First-principles data

Formula	Space group	Case	Functional	Remark	Result
ZrSnS3Se	P3m1	+1.5% uniaxial strain along [1-100]	PET-OMat-S+D3(BJ) (machine-learned potential)	-	volume 23.0 Å³ per atom
La3Pb	No. 221	-	PET-OMat-S (machine-learned potential)	-	lowest optical phonon at the zone centre (negative if imaginary) 68.53 cm⁻¹
ordered Mg0.875Zn0.125O	No. 10	(010)-plane biaxial strain: +1.5%	PBE	without LO-TO splitting	highest zone-center phonon 628 cm⁻¹
ordered Mg0.25Zn0.75Se0.5Te0.5	No. 156	(0001)-plane biaxial strain: +0.8%	PBEsol	-	volume 26.4 Å³ per atom
BaBiSr	No. 44	-	WC	-	calculated band gap 0.00 eV
W2SSeTe2	P3m1	+1.5% biaxial strain in the (0001) plane	LDA	-	volume 21.5 Å³ per atom
MoReS2Se2	No. 187	(0001)-plane biaxial strain: -1%	r2SCAN+D3(BJ)	-	volume 18.5 Å³ per atom
NiPtSi2	No. 99	ε = +3% along [100], all other strain components zero	PBEsol	-	density of states within about 0.2 eV of the Fermi level 0.276 states/eV per atom; mean Fermi velocity 5.507 10⁵ m/s; energy relative to the unstrained cell 7.633 meV/atom; uniaxial stress, positive in tension 6.200 GPa